Simulation summary

r2SCAN+SOC predicts that substitutional gallium on the silicon site (site 1 of 4) in hafnium tungsten titanium silicide (HfW$_2$TiSi$_4$) (space group No. 6) (substitution level 1/16) (remark: doubtful: it includes the strain energy of another functional's geometry) has an energy of substitution of 0.74 eV.
HSE06 hybrid DFT gives a neutral platinum vacancy in intermetallic PtIn$_5$ (space group No. 140) (24 atoms per supercell) a DOS near E$_F$ (about ±0.4 eV) of 0.293 states/eV per atom.
HSE06 hybrid DFT predicts that Rb2N3I (space group P4/mbm) has a unit-cell parameter a of 6.341 angstrom and a c lattice constant of 8.176 angstrom.
HSE06 hybrid DFT gives tetragonal TaCuLi2Te4 (space group P-42m) an average volume per atom of 32.9 Å³/atom.
r2SCAN meta-GGA gives a neutral Co vacancy (next to 5 Co, 2 Ni and 6 Ti) in Ti5Co6Ni (space group C2/m) (24-atom cell) an average nearest-neighbor outward relaxation at the defect site of -0.036 angstrom and a displacement d$_{max}$ of the most displaced host atom of 0.316 angstrom.
r2SCAN+SOC predicts that La substituting for Y in YRh2PtB (space group P2/m) (1 in 6) (remark: doubtful: it includes the strain energy of another functional's geometry) has an energy of substitution of 0.57 eV.
HSE06 hybrid DFT predicts that a tellurium substitutional (site 2 of 3) in open-framework Si (Si24) (substitution level 1/36) (remark: doubtful) has a net magnetic moment of the simulation cell (spin only) of 0.000 μB.
r2SCAN+D3(BJ)-ATM predicts that substitutional silver on the zinc site (next to 2 Pd and 10 Zn) in intermetallic PdZn$_8$ (space group No. 139) (substitution level 1/24) has an energy of substitution of -0.08 eV.
PET-MAD-S 1.6 (machine-learned potential) predicts that Sn$_2$Hg$_3$CdSi$_2$P$_8$ (space group No. 5) has a compression modulus of 68 GPa.
r2SCAN meta-GGA gives GaAl$_2$La$_3$Ca$_6$N$_3$ (space group No. 12) an isotropic aggregate V$_P$ of 5.310 km/s, a transverse elastic wave velocity in the polycrystal of 3.111 km/s and a Debye temperature from elastic constants of 354.7 K.
r2SCAN+rVV10 gives the (100) surface of lithium iron oxide (LiFeO$_3$) (space group No. 52) (thickness t = 4.8 Å) (remark: not the ground state) an E$_{vac}$ − E$_{VBM}$ of 7.05 eV.
DFT (PBEsol) predicts that substitutional bromine on the fluorine site in lithium tungsten fluoride (LiWF$_6$) (space group No. 225) (substitution level 1/24) (remark: doubtful: the cells may differ in a second way, such as a distortion that only some of them made, so their differences needn't come from the stated change) has an energy of substitution of 2.76 eV.